At the PBE level, a neutral Ag-on-W antisite (site 2 of 2) in W3Ag in P2/m (24-atom cell) shows a mean outward shift of the defect site's first shell of neighbours of 0.027 Å and a largest shift of a host atom of 0.115 Å.
At the HSEsol level, W2MoSi6 in C222 shows a calculated smallest direct gap of 1.021 eV.